[r2SCAN] Ca4MgNi (space group #216), (331) surface plane, treated as non-magnetic: surface formation energy = 0.64 J/m^2
[PBEsol] ZnTa3S6 (space group #193), (0001) surface plane: surface formation energy = 0.47 J/m^2
[PBEsol] MgAuIn (space group F-43m), (331) surface: surface formation energy = 0.88 J/m^2
[r²SCAN+rVV10] CsAgTe (space group R-3), (21-31) surface (remark: perhaps lowered by a distortion): surface formation energy = 0.27 J/m^2
[r2SCAN] Pt3Ga2Si4 (space group P-3m1), (0001) surface: surface formation energy = 1.01 J/m^2
[r2SCAN] V3Mn5Si16 (space group #69), (100) surface plane: surface formation energy = 1.70 J/m^2
[r²SCAN+rVV10] Zn5In2Sn5N12 (space group #7), (110) surface plane: surface formation energy = 1.72 J/m^2
[r²SCAN+rVV10] Li7BiS2 (space group #92), (100) surface plane, another termination: surface formation energy = 0.61 J/m^2
[r2SCAN] Ta2VN5 (space group #63), (110) surface plane: surface formation energy = 0.92 J/m^2
[r²SCAN+rVV10] K3Cu(CN)4 (space group #161), (0001) surface plane: surface formation energy = 0.31 J/m^2
[PBEsol] Nb6O (space group C2/m), (11-1) surface: surface formation energy = 2.52 J/m^2
[r²SCAN+rVV10] CaMg2Zn12GeF32 (space group #5), (011) surface plane: surface formation energy = 0.71 J/m^2
[r²SCAN+rVV10] LaCuBi2 (space group #129), (111) surface plane: surface formation energy = 0.86 J/m^2
[r²SCAN+rVV10] Sr2Ca3As3 (space group #193), (10-13) surface plane: surface formation energy = 0.70 J/m^2
[r2SCAN] NiCu3Ga (space group #8), (11-2) surface plane, treated as non-magnetic: surface formation energy = 1.43 J/m^2
[r2SCAN] pyrochlore Ca2Sb2O7, (211) surface plane (remark: may be polar): surface formation energy = 1.78 J/m^2
[r2SCAN] V3Be2Si (space group Cmcm), (113) surface: surface formation energy = 2.74 J/m^2
[r2SCAN] Rh2HfSn (space group I4/mmm), (100) surface: surface formation energy = 1.32 J/m^2
[r2SCAN] BiAs3O9 (space group #9), (001) surface plane (remark: may be polar): surface formation energy = 0.68 J/m^2
[r²SCAN+rVV10] As2S9 (space group R32), (0001) surface: surface formation energy = 0.03 J/m^2
[r2SCAN] D019 Fe3Sn (space group P63/mmc), (10-10) surface: surface formation energy = 1.18 J/m^2
[r2SCAN] Tl7Sc9O24 (space group #2), (111) surface plane: surface formation energy = 0.77 J/m^2
[r2SCAN] CaLa4O6 (space group #12), (111) surface plane: surface formation energy = 0.55 J/m^2
[r2SCAN] Sr2HfTiO6 (space group P21/c), (001) surface: surface formation energy = 1.30 J/m^2
[r2SCAN] Hf2RuPdAs2 (space group I-42d), (111) surface (remark: may be polar): surface formation energy = 1.84 J/m^2
[r2SCAN] Zr2Nb2Mn3Fe3Si2 (space group #187), (21-30) surface plane: surface formation energy = 2.28 J/m^2
[r2SCAN] Sr2Cu2ZnO2Te2 (space group I4/mmm), (105) surface (remark: may be polar): surface formation energy = 0.66 J/m^2
[r2SCAN] Nb3Re (space group Fm-3m), (211) surface: surface formation energy = 2.95 J/m^2
[r2SCAN] W3Mo (space group #225), (110) surface plane: surface formation energy = 3.41 J/m^2
[r²SCAN+U+rVV10] Mn2Ti2F15 (space group P21), (20-1) surface: surface formation energy = 0.24 J/m^2
[r2SCAN] Pd3Ag3Zn2Al4 (space group #164), (11-20) surface plane: surface formation energy = 1.10 J/m^2
[r²SCAN+rVV10] K2PdTe2 (space group #71), (010) surface plane: surface formation energy = 0.47 J/m^2